Formula	Case	Theory	Remark	Result
Si(100)-(2×1):H surface (one H per dimer atom) after substitution of I for H at 1.7 sites/nm²	recoil ejection of SiI from the surface, kick along the outward normal to the group SiI as a whole, which has 3 Si-Si bonds to the surface and whose Si lies 2.28 Å below the highest atom, 1.18 nm² cell at 0 K	HSE06 on r²SCAN geometries	the same calculation in r2SCAN missed its lab check on differences between elements' cohesive energies	energy cost of removing a neutral SiI group with both fragment and surface held rigid 6.50 eV
unterminated amorphous Al2O3	recoil ejection of Al from the surface, kick along the outward normal to the Al atom, which has 4 Al-O bonds to the surface and lies 1.23 Å below the highest atom, 1.11 nm² cell at 0 K	r²SCAN+rVV10 on r²SCAN geometries	not checked against measurements; a learned potential made the glass	energy to remove a neutral Al atom to infinity without relaxation 15.46 eV
restructured form of amorphous InGaZnO4 with OH, subsequently with OH swapped for Cl at 3.4/nm²	recoil ejection of Zn from the surface, kick along the outward normal to the Zn atom, which has 3 Zn-O and 1 Zn-Cl bonds to the surface and lies 1.79 Å below the highest atom, 1.16 nm² cell at 0 K	RPBE on r²SCAN geometries	not checked against measurements; a learned potential made the glass	energy to remove a neutral Zn atom to infinity without relaxation 5.92 eV
β-Si3N4(0001) with 6.0 NH2 and 6.0 NH per nm², then modified (added HF: 1.3 per nm²)	recoil ejection of HF from the surface, kick along the outward normal to the group HF as a whole, which has no covalent bonds to the surface and whose F lies 0.94 Å below the highest atom, 1.50 nm² cell at 0 K	r2SCAN meta-GGA	not checked against measurements	energy cost of removing a neutral HF group with both fragment and surface held rigid 1.50 eV
bare (110) surface of rutile SnO2	recoil ejection of Sn from the surface, kick along the outward normal to the Sn atom, which has 5 Sn-O bonds to the surface and lies 1.59 Å below the highest atom, 1.29 nm² cell at 0 K	RPBE on r²SCAN geometries	not checked against measurements	energy to remove a neutral Sn atom to infinity without relaxation 12.48 eV
amorphous HfO2 with 6.7 OH per nm², then modified (added HCl: 3.3 per nm²)	recoil ejection of HfCl(OH2) from the surface, kick along the outward normal to the group fragment of 1 Hf, 1 Cl, 1 O and 2 H as a whole, which has 5 Hf-O bonds to the surface and whose Hf lies 2.37 Å below the highest atom, 1.19 nm² cell at 0 K	HSE06 on r²SCAN geometries	not checked against measurements; a learned potential made the glass	frozen-atom removal energy (to take neutral fragment of 1 Hf, 1 Cl, 1 O and 2 H far away with every atom frozen) 20.22 eV
rearranged amorphous SiO2 with OH	recoil ejection of Si(OH) from the surface, kick along the outward normal to the group Si(OH) as a whole, which has 3 Si-O bonds to the surface and whose Si lies 1.69 Å below the highest atom, 1.45 nm² cell at 0 K	RPBE on r²SCAN geometries	not checked against measurements; a learned potential made the glass	energy cost of removing a neutral Si(OH) group with both fragment and surface held rigid 14.26 eV
reconstructed adsorbate-free β-Ga2O3(010)	recoil ejection of Ga from the surface, kick 25° from the outward normal at a random open azimuth to the Ga atom, which has 4 Ga-O bonds to the surface and lies 0.29 Å below the highest atom, 1.37 nm² cell at 0 K	RPBE on r²SCAN geometries	not checked against measurements	energy to remove a neutral Ga atom to infinity without relaxation 9.94 eV
clean Cu(111) + 1.5 H/nm²	recoil ejection of CuH from the surface, kick along the outward normal to the group CuH as a whole with ligands that it shared with its neighbours, which has 9 Cu-Cu and 2 H-Cu bonds to the surface and whose Cu lies 0.96 Å below the highest atom, 0.66 nm² cell at 0 K	PBEsol on r²SCAN geometries	the same calculation in r2SCAN missed its lab check on differences between elements' cohesive energies	energy cost of removing a neutral CuH group with both fragment and surface held rigid 5.00 eV
clean Mo(100) + 15.2 F/nm²	recoil ejection of F from the surface, kick along the outward normal to the F atom, which has 2 F-Mo bonds to the surface and is outermost, 0.79 nm² cell at 0 K	r2SCAN meta-GGA	this method missed its lab check on differences between elements' cohesive energies	energy to remove a neutral F atom to infinity without relaxation 4.69 eV
free monolayer of h-BN	recoil ejection of N from the surface, kick 50° from the outward normal at a random open azimuth to the N atom, which has 3 N-B bonds to the surface and is outermost, 4.06 nm² cell at 0 K	r²SCAN+rVV10 on r²SCAN geometries	not checked against measurements	energy to remove a neutral N atom to infinity without relaxation 13.24 eV